tetragonal Ca2MoNi3P4 (P-4m2, no. 115) / r²SCAN / electron occupation of the 4d subshell per molybdenum atom: 5.7 / centre of gravity of the occupied Mo 4d states with respect to the Fermi energy: -2.70 eV / electron occupation of the 3d subshell per nickel atom: 8.9 / centre of gravity of the occupied Ni 3d states with respect to the Fermi energy: -2.52 eV / electron occupation of the 3p subshell per phosphorus atom: 3.9 / centre of gravity of the occupied P 3p states with respect to the Fermi energy: -4.53 eV
trigonal Al2Ge2La (P-3m1, no. 164) / r²SCAN / electron occupation of the 5d subshell per lanthanum atom: 2.2 / centre of gravity of the occupied La 5d states with respect to the Fermi energy: -2.80 eV / electron occupation of the 4f subshell per lanthanum atom: 0.2 / centre of gravity of the occupied La 4f states with respect to the Fermi energy: -2.02 eV / electron occupation of the 3p subshell per aluminum atom: 1.8 / centre of gravity of the occupied Al 3p states with respect to the Fermi energy: -4.79 eV
triclinic C18H20CuN4O6 (P-1, no. 2) / r²SCAN+rVV10 / electron occupation of the 2p subshell per carbon atom: 2.6 / mean energy of the filled carbon 2p states measured from the valence band edge: -5.23 eV / electron occupation of the 2p subshell per oxygen atom: 4.6 / mean energy of the filled oxygen 2p states measured from the valence band edge: -4.09 eV
monoclinic C3In3Nb4Zr2 (C2/c, no. 15) / r²SCAN / electron occupation of the 5p subshell per indium atom: 2.2 / centre of gravity of the occupied In 5p states with respect to the Fermi energy: -3.07 eV / electron occupation of the 2p subshell per carbon atom: 3.2 / centre of gravity of the occupied C 2p states with respect to the Fermi energy: -4.34 eV
monoclinic Ni2Sb4Sr3 (C2/m, no. 12) / r²SCAN+rVV10 / electron occupation of the 3d subshell per nickel atom: 9.1 / centre of gravity of the occupied Ni 3d states with respect to the Fermi energy: -1.55 eV / electron occupation of the 5s subshell per antimony atom: 1.7 / centre of gravity of the occupied Sb 5s states with respect to the Fermi energy: -9.77 eV / electron occupation of the 5p subshell per antimony atom: 4.1 / centre of gravity of the occupied Sb 5p states with respect to the Fermi energy: -3.06 eV
cubic GaNiRhTi (F-43m, no. 216) / r²SCAN / electron occupation of the 4s subshell per gallium atom: 1.2 / centre of gravity of the occupied Ga 4s states with respect to the Fermi energy: -7.80 eV / electron occupation of the 4p subshell per gallium atom: 2.6 / centre of gravity of the occupied Ga 4p states with respect to the Fermi energy: -3.84 eV
triclinic C10H24Cl3CuN (P-1, no. 2) / r²SCAN+rVV10 / electron occupation of the 2p subshell per carbon atom: 3.1 / mean energy of the filled carbon 2p states measured from the valence band edge: -4.51 eV / electron occupation of the 3p subshell per chlorine atom: 5.6 / mean energy of the filled chlorine 3p states measured from the valence band edge: -2.03 eV
monoclinic Br3ClPu2 (C2/m, no. 12) / r²SCAN+U / electron occupation of the 3p subshell per chlorine atom: 5.3 / mean energy of the filled chlorine 3p states measured from the valence band edge: -6.41 eV
Li3BiBr6 (C2) / r²SCAN+rVV10 / electron occupation of the 6s subshell per bismuth atom: 2.0 / mean energy of the filled bismuth 6s states measured from the valence band edge: -9.29 eV / electron occupation of the 6p subshell per bismuth atom: 2.0 / electron occupation of the 4p subshell per bromine atom: 5.5 / mean energy of the filled bromine 4p states measured from the valence band edge: -1.62 eV
monoclinic C16H16I2O14Zn2 (C2, no. 5) / r²SCAN+rVV10 / electron occupation of the 2p subshell per oxygen atom: 4.9 / mean energy of the filled oxygen 2p states measured from the valence band edge: -3.77 eV / electron occupation of the 5p subshell per iodine atom: 4.9 / mean energy of the filled iodine 5p states measured from the valence band edge: -1.31 eV
tetragonal K10Po4Se (I4/m, no. 87) / r²SCAN+rVV10 / electron occupation of the 3p subshell per potassium atom: 6.0 / mean energy of the filled potassium 3p states measured from the valence band edge: -13.61 eV / electron occupation of the 6p subshell per polonium atom: 5.3 / mean energy of the filled polonium 6p states measured from the valence band edge: -0.25 eV / electron occupation of the 4p subshell per selenium atom: 5.4 / mean energy of the filled selenium 4p states measured from the valence band edge: -0.49 eV
cubic FeMgO6Sr2 (Fm-3m, no. 225) / r²SCAN+U / electron occupation of the 3d subshell per iron atom: 5.6 / centre of gravity of the occupied Fe 3d states with respect to the Fermi energy: -5.42 eV / electron occupation of the 2p subshell per oxygen atom: 5.1 / centre of gravity of the occupied O 2p states with respect to the Fermi energy: -2.18 eV
orthorhombic Ca5Ga2N4 (Cmce, no. 64) / r²SCAN / electron occupation of the 4s subshell per gallium atom: 1.1 / centre of gravity of the occupied Ga 4s states with respect to the Fermi energy: -6.77 eV / electron occupation of the 4p subshell per gallium atom: 1.7 / centre of gravity of the occupied Ga 4p states with respect to the Fermi energy: -2.90 eV / electron occupation of the 2p subshell per nitrogen atom: 4.7 / centre of gravity of the occupied N 2p states with respect to the Fermi energy: -2.45 eV
Dy2O2Te (I4/mmm) / r²SCAN / electron occupation of the 5p subshell per tellurium atom: 4.7 / mean energy of the filled tellurium 5p states measured from the valence band edge: -2.04 eV
α-O4TeV / r²SCAN+U / electron occupation of the 2p subshell per oxygen atom: 4.9 / mean energy of the filled oxygen 2p states measured from the valence band edge: -4.06 eV
orthorhombic Ag2Ga2Mg3 (Immm, no. 71) / r²SCAN / electron occupation of the 4d subshell per silver atom: 9.8 / centre of gravity of the occupied Ag 4d states with respect to the Fermi energy: -5.58 eV / electron occupation of the 4s subshell per gallium atom: 1.4 / centre of gravity of the occupied Ga 4s states with respect to the Fermi energy: -6.55 eV / electron occupation of the 4p subshell per gallium atom: 2.9 / centre of gravity of the occupied Ga 4p states with respect to the Fermi energy: -3.35 eV
trigonal NiPt2Zn3 (P-3m1, no. 164) / r²SCAN / electron occupation of the 3d subshell per nickel atom: 9.0 / centre of gravity of the occupied Ni 3d states with respect to the Fermi energy: -1.72 eV / electron occupation of the 5d subshell per platinum atom: 9.3 / centre of gravity of the occupied Pt 5d states with respect to the Fermi energy: -3.75 eV / electron occupation of the 3d subshell per zinc atom: 10 / centre of gravity of the occupied Zn 3d states with respect to the Fermi energy: -7.56 eV
rhombohedral Co10Ge5Mn4V (R-3m, no. 166) / r²SCAN / electron occupation of the 4s subshell per germanium atom: 1.4 / centre of gravity of the occupied Ge 4s states with respect to the Fermi energy: -10.20 eV / electron occupation of the 4p subshell per germanium atom: 3.3 / centre of gravity of the occupied Ge 4p states with respect to the Fermi energy: -4.74 eV
V2MnPd6 (C2/m) / r²SCAN / electron occupation of the 3d subshell per vanadium atom: 3.7 / centre of gravity of the occupied V 3d states with respect to the Fermi energy: -1.83 eV / electron occupation of the 3d subshell per manganese atom: 5.5 / centre of gravity of the occupied Mn 3d states with respect to the Fermi energy: -3.01 eV / electron occupation of the 4d subshell per palladium atom: 9.3 / centre of gravity of the occupied Pd 4d states with respect to the Fermi energy: -3.23 eV
tetragonal Pd5SbTi (P4/mmm, no. 123) / r²SCAN / electron occupation of the 5p subshell per antimony atom: 3.4 / centre of gravity of the occupied Sb 5p states with respect to the Fermi energy: -4.23 eV
orthorhombic In2La8Pd (Immm, no. 71) / r²SCAN / electron occupation of the 5d subshell per lanthanum atom: 2.3 / centre of gravity of the occupied La 5d states with respect to the Fermi energy: -1.20 eV / electron occupation of the 4f subshell per lanthanum atom: 0.1 / centre of gravity of the occupied La 4f states with respect to the Fermi energy: -0.92 eV / electron occupation of the 4d subshell per palladium atom: 9.1 / centre of gravity of the occupied Pd 4d states with respect to the Fermi energy: -3.58 eV
triclinic C13H10Cl2O3 (P-1, no. 2) / r²SCAN+rVV10 / electron occupation of the 2p subshell per carbon atom: 2.7 / mean energy of the filled carbon 2p states measured from the valence band edge: -4.82 eV / electron occupation of the 1s subshell per hydrogen atom: 0.7 / mean energy of the filled hydrogen 1s states measured from the valence band edge: -5.82 eV / electron occupation of the 2p subshell per oxygen atom: 4.5 / mean energy of the filled oxygen 2p states measured from the valence band edge: -3.95 eV
Cs3Ag2BiBr8 (P-3m1) / r²SCAN+rVV10 / electron occupation of the 6p subshell per bismuth atom: 2.1 / electron occupation of the 4p subshell per bromine atom: 5.6 / mean energy of the filled bromine 4p states measured from the valence band edge: -1.89 eV
PbZn2(BO3)2 (Pccn) / r²SCAN / electron occupation of the 2p subshell per boron atom: 1.0 / mean energy of the filled boron 2p states measured from the valence band edge: -4.67 eV / electron occupation of the 2p subshell per oxygen atom: 5.1 / mean energy of the filled oxygen 2p states measured from the valence band edge: -3.18 eV
monoclinic SnTiZr3 (P2_1/c, no. 14) / r²SCAN / electron occupation of the 4d subshell per zirconium atom: 3.2 / centre of gravity of the occupied Zr 4d states with respect to the Fermi energy: -1.41 eV / electron occupation of the 3d subshell per titanium atom: 2.8 / centre of gravity of the occupied Ti 3d states with respect to the Fermi energy: -1.05 eV / electron occupation of the 5s subshell per tin atom: 1.3 / centre of gravity of the occupied Sn 5s states with respect to the Fermi energy: -7.93 eV
tetragonal As2Ni2Y (P4/nmm, no. 129) / r²SCAN / electron occupation of the 4d subshell per yttrium atom: 2.2 / electron occupation of the 3d subshell per nickel atom: 8.9 / centre of gravity of the occupied Ni 3d states with respect to the Fermi energy: -2.31 eV / electron occupation of the 4s subshell per arsenic atom: 1.6 / centre of gravity of the occupied As 4s states with respect to the Fermi energy: -12.12 eV / electron occupation of the 4p subshell per arsenic atom: 3.8
rhombohedral Bi2Po3Sb2Se3 (R3m, no. 160) / r²SCAN+rVV10 / electron occupation of the 6p subshell per polonium atom: 4.1 / mean energy of the filled polonium 6p states measured from the valence band edge: -2.44 eV / electron occupation of the 4p subshell per selenium atom: 4.6 / mean energy of the filled selenium 4p states measured from the valence band edge: -2.79 eV
triclinic CLa3Sn (P-1, no. 2) / r²SCAN / electron occupation of the 5p subshell per tin atom: 3.0 / centre of gravity of the occupied Sn 5p states with respect to the Fermi energy: -1.59 eV / electron occupation of the 2p subshell per carbon atom: 2.9 / centre of gravity of the occupied C 2p states with respect to the Fermi energy: -3.71 eV
monoclinic Mn3P4V (Pm, no. 6) / r²SCAN / electron occupation of the 3d subshell per vanadium atom: 4.1 / centre of gravity of the occupied V 3d states with respect to the Fermi energy: -2.29 eV / electron occupation of the 3d subshell per manganese atom: 5.8 / centre of gravity of the occupied Mn 3d states with respect to the Fermi energy: -2.86 eV / electron occupation of the 3p subshell per phosphorus atom: 3.7 / centre of gravity of the occupied P 3p states with respect to the Fermi energy: -4.38 eV
orthorhombic Al4Ga2La (Cmmm, no. 65) / r²SCAN / electron occupation of the 5d subshell per lanthanum atom: 2.2 / centre of gravity of the occupied La 5d states with respect to the Fermi energy: -2.65 eV / electron occupation of the 4f subshell per lanthanum atom: 0.2 / centre of gravity of the occupied La 4f states with respect to the Fermi energy: -1.50 eV / electron occupation of the 4s subshell per gallium atom: 1.0 / centre of gravity of the occupied Ga 4s states with respect to the Fermi energy: -6.84 eV
hexagonal CInV2 (P6_3/mmc, no. 194) / r²SCAN / electron occupation of the 3d subshell per vanadium atom: 3.9 / centre of gravity of the occupied V 3d states with respect to the Fermi energy: -2.51 eV / electron occupation of the 5s subshell per indium atom: 1.1 / centre of gravity of the occupied In 5s states with respect to the Fermi energy: -6.19 eV / electron occupation of the 5p subshell per indium atom: 2.3 / centre of gravity of the occupied In 5p states with respect to the Fermi energy: -3.72 eV
La6Sn2NF (Fm-3m) / r²SCAN+rVV10 / electron occupation of the 5d subshell per lanthanum atom: 2.0 / centre of gravity of the occupied La 5d states with respect to the Fermi energy: -1.84 eV / electron occupation of the 4f subshell per lanthanum atom: 0.2 / centre of gravity of the occupied La 4f states with respect to the Fermi energy: -1.73 eV / electron occupation of the 5s subshell per tin atom: 1.4 / centre of gravity of the occupied Sn 5s states with respect to the Fermi energy: -7.28 eV